First-principles data

crystal; space group; case; functional; result; experimental value
Ba₄GaAs₄; P4₂/nmc, tetragonal; -; r²SCAN+rVV10; "electrons per atom (filled shells, Ba 5p) 6.0; band centre from the Fermi level (filled shells, Ba 5p) -12.91 eV; electrons per atom (filled shells, Ga 4s) 1.1; band centre from the Fermi level (filled shells, Ga 4s) -6.63 eV; electrons per atom (filled shells, Ga 4p) 2.1; electrons per atom (filled shells, As 4s) 1.7"; -
C8H8Cl2N2; P21/c; -; r²SCAN+rVV10; "electron mass (along b) 4.5 m_e; electron mass (at 22° from [101]) 4.7 m_e; electron mass (at 16° from [10−1]) 41 m_e"; -
PbAt₂; R3̄m, rhombohedral; -; r²SCAN+rVV10; distance to the next valence band 0.61 eV; -
Fe₃Co; P4/nmm, tetragonal; -; r²SCAN; "unscreened plasma energy of free electrons 6.37 eV; least unscreened plasma energy over polarisations 6.15 eV; lowest plasmon 7.03 eV; plasmonic quality −ε1/ε2 at 633 nm 0.12; sunlight absorbed by an opaque piece 38 %; daylight through a 10 nm film 25 %"; -
bonattite (CuSO₄·3H₂O); -; -; r²SCAN+U+rVV10; "energy above hull 0.0 meV/atom; density 2.75 g/cm³"; density = 2.68 g/cm³ (bonattite, calculated from X-ray cell)
Ta₃RuPt₂; Pmma, orthorhombic; -; r²SCAN; "mean Bader charge (Ta) 1.16 e; mean Bader charge (Ru) -0.94 e; mean Bader charge (Pt) -1.27 e"; -
CuTiS₃; Pnma, orthorhombic; -; r²SCAN; "interband ε2 (0.5 eV) 30; interband ε2 (0.75 eV) 9.4; interband ε2 (1 eV) 4.3; interband ε2 (1.25 eV) 2.8; interband ε2 (1.5 eV) 4.4; interband ε2 (2 eV) 8.4"; -
KAuH; C2/m, monoclinic; -; r²SCAN; volume 24 Å³/atom; -
Y4AgAl3; P4/mmm; -; r²SCAN; "mean Bader charge (Y) 1.41 e; mean Bader charge (Ag) -1.45 e; mean Bader charge (Al) -1.40 e"; -
NaCu3TiTe4; P-43m; -; r²SCAN+rVV10; "mean Bader charge (Na) 0.82 e; mean Bader charge (Cu) 0.21 e; mean Bader charge (Ti) 1.46 e; mean Bader charge (Te) -0.72 e"; -
Sr₂Rh₄PdSn₃; P4̄m2, tetragonal; -; r²SCAN; "electrons per atom (filled shells, Rh 4d) 8.6; band centre from the Fermi level (filled shells, Rh 4d) -2.18 eV; electrons per atom (filled shells, Pd 4d) 9.3; band centre from the Fermi level (filled shells, Pd 4d) -2.75 eV; electrons per atom (filled shells, Sn 5s) 1.5; band centre from the Fermi level (filled shells, Sn 5s) -7.81 eV"; -
EuYAl6(BO3)8; C2; -; r²SCAN; "electrons per atom (filled shells, Eu 5d) 1.1; band centre from the valence band top (filled shells, Eu 5d) -3.22 eV; electrons per atom (filled shells, Eu 4f) 6.2; band centre from the valence band top (filled shells, Eu 4f) -1.01 eV; electrons per atom (filled shells, Y 4d) 1.1; band centre from the valence band top (filled shells, Y 4d) -3.16 eV"; -
La₂(HPO₃)₃; Pnma, orthorhombic; -; r²SCAN; "nearest neighbours (H–P) 1.39 Å; nearest neighbours (P–O) 1.51 Å; nearest neighbours (La–O) 2.43 Å"; -
Dy₂Fe₂Si₂C; C2/m, monoclinic; -; r²SCAN; states at the Fermi level 0.34 per eV per atom; -
BaNiIO6; P312; -; r²SCAN; site moments (Ni) 0.86 μB; -
CaYRh₂In₄; Amm2, orthorhombic; -; r²SCAN; "colour CIELAB (L*) 75; colour CIELAB (a*) 4; colour CIELAB (b*) -1; colour CIELAB (C*) 4"; -
CrRh₃; Pmmn, orthorhombic; -; r²SCAN; "states at the Fermi level per eV per atom of its element (Cr 3d) 1.03; states at the Fermi level per eV per atom of its element (Rh 4d) 1.03"; -
NdB2C2; P4/mbm; -; r²SCAN; "unscreened plasma energy of free electrons 5.13 eV; least unscreened plasma energy over polarisations 4.91 eV; lowest plasmon 1.61 eV; width of clear window above plasmon 0.00 eV; sunlight absorbed by an opaque piece 51 %; daylight through a 10 nm film 63 %"; -
La₄Co₂Sn; Cc, monoclinic; Sn-119 Moessbauer spectrometry; r²SCAN; "isomer shift against CaSnO3 or SnO2 (Sn) 1.88 mm/s; quadrupole splitting (Sn) -0.53 mm/s; field gradient Vzz (Sn) 6.26 ×10²¹ V/m²; field gradient's asymmetry (Sn) 0.35"; -
MgCu5; C2/m; -; r²SCAN; volume 12 Å³/atom; -
La₃NiCu₃; Imm2, orthorhombic; -; r²SCAN; "width of hyperbolic range 0.00 eV; mean interband ε2 from 800 to 2500 nm 45"; -
Ba8Cu8O19; P1; -; r²SCAN; "electrons per atom (filled shells, Ba 5p) 5.9; band centre from the Fermi level (filled shells, Ba 5p) -11.60 eV; electrons per atom (filled shells, Cu 3d) 9.1; band centre from the Fermi level (filled shells, Cu 3d) -3.50 eV; electrons per atom (filled shells, O 2p) 5.2; band centre from the Fermi level (filled shells, O 2p) -2.93 eV"; -
C₂₄H₂₀CdN₁₀O₆; P1̄, triclinic; -; r²SCAN+rVV10; theoretical band gap 2.2 eV; -
Cu₃(PO₄)₂; R3, rhombohedral; -; r²SCAN shifted to the HSE06 gap; "onset of direct absorption at 1 per μm 3.53 eV; theoretical onset above band gap 0.07 eV; onset of direct absorption at 10 per μm 3.68 eV; direct absorption at 589 nm 0.00 per μm; efficiency of an ideal solar cell 0.5 μm thick by direct absorption 1.1 %"; -